Calculated properties

At the r2SCAN meta-GGA level, La2AgInS5 (space group #36) shows a calculated band gap of 1.71 eV.

At the r2SCAN meta-GGA level, LaAu3Sn2 (space group #71) shows a volume of 23.5 Å³ per atom.

At the r2SCAN meta-GGA level, Ba3Sr2Pt (space group #71) shows a mean Bader charge (Ba) of 0.82 e, a mean Bader charge (Sr) of -0.31 e and a mean Bader charge (Pt) of -1.85 e.

According to r2SCAN meta-GGA, RbK2AgO2 (space group #58) has a quadrupole coupling size (O) of 5.15 MHz and a highest NQR line (O) of 1.52 MHz.

According to r2SCAN meta-GGA, SrCaZnF6 (space group #163) has an energy above hull of 72 meV/atom, a cohesive energy of 4.80 eV/atom and a density of 3.66 g/cm³.

According to r2SCAN meta-GGA, the 237Np Mössbauer spectrum of C15 NpFe2 (space group #227) has an isomer shift against NpAl2 (Np) of -25 mm/s and a quadrupole coupling (Np) of 0.00 mm/s.

According to r2SCAN meta-GGA, La2PdAu3Ge4 (space group #99) has an elastic constant (C11) of 148 GPa, an elastic constant (C12) of 74.4 GPa, an elastic constant (C13) of 90.6 GPa, an elastic constant (C33) of 150 GPa, an elastic constant (C44) of 41.1 GPa and an elastic constant (C66) of 32.5 GPa.

According to r2SCAN meta-GGA, Fe2RhPd9 (space group #123) has a calculated band gap of 0.00 eV.